First-principles data

non-crystalline In-Ga oxide of metal composition In:Ga = 1:2, O atom (bonded to 1 In and 2 Ga at 1.85 to 2.23 Å), quenched structure 1, no defects; LAK on r2SCAN geometries (remark: such values missed their lab check; a learned potential made the glass); quadrupole coupling C_Q of ¹⁷O: -3.64 MHz
cubic CSi [F-43m, No. 216], shear displacement of 1/2[1-10] across the (111) slip plane, slip between the widely spaced atomic planes (shuffle); PBEsol on r2SCAN geometries (remark: not checked against measurements); unstable stacking fault energy (relaxed only along the normal): 3716 mJ/m²
gas-phase reaction Zr(nPr)(NMe2)3 → ZrH(NMe2)3 + propene; transition-state theory on CCSD(T)//PBE0-D3(BJ) (remark: not checked against measurements); log10 of the high-pressure rate constant in s⁻¹ (200 °C): -1.7; log10 of the high-pressure rate constant in s⁻¹ (300 °C): 0.9; log10 of the high-pressure rate constant in s⁻¹ (400 °C): 2.7
InMe3 adsorbed on bare θ-TaN(0001), ending in Ta, coverage 1.12 per nm², intact; r2SCAN+rVV10 (remark: the surface is metastable, as it has a lower form; at best metastable, as a reacted form is lower in r2SCAN+rVV10); shortest bond from adsorbate C to surface Ta: 2.77 Å; shortest bond from adsorbate H to surface Ta: 2.30 Å; largest change in C-H bond length on adsorption: 0.026 Å; largest change in In-C bond length on adsorption: -0.018 Å